At the r²SCAN+rVV10 level, the TiN(001)/Sr2TiO4(001) interface (remark: this method failed a lab check: a work of adhesion's change between two substrates) shows a work of separation of 0.89 J/m², a work of adhesion (at most twice the metal's surface energy) of 0.89 J/m² and a contact angle of 120 degrees.
At the r²SCAN+rVV10 level, Im-3m Na(110) on F-43m GaAs(110) (remark: this method failed a lab check: work of separation) shows a work of separation of 1.07 J/m².
According to r²SCAN+rVV10, Pnma GeSe(100) on P21/m TiS3(001) has a work of separation of 0.35 J/m², a shortest distance across of 3.30 Å and an interface dipole of -0.32 eV.
At the HSE06 with spin–orbit coupling level, the Ga0.875In0.125N/Ga0.625Al0.375N heterojunction on GaN(0001) (remark: this method failed a lab check: barrier for holes) shows a hole barrier from the first layer into the second of 0.374 eV.
At the r²SCAN+rVV10 with HSE06 band edges level, a film of La(100) (Fm-3m) on Bi2MoO6(100) (Pca21) (remark: this method failed a lab check: a barrier's change between two metals on one substrate) shows an electron barrier of -0.01 eV and a hole barrier of 3.05 eV.
At the r²SCAN+rVV10 with HSE06 band edges level, PdS2 on HfSe2 shows an electron barrier from the lower sheet into the upper of 0.741 eV.
At the r2SCAN meta-GGA level, S in place of N at the interface of Pt(001) on GaN(0001) (0.71×10¹⁴ per cm²) (remark: the reference site may not be converged; an idealized interface; this method failed its lab check on Si and Ge) shows a segregation energy (from the interior of GaN) of -1.65 eV.
At the r²SCAN+rVV10 level, CrB(010) (Cmcm) on Ge2Sb2Te5(0001) (P-3m1) (remark: this method failed a lab check: work of separation) shows a work of separation of 1.65 J/m².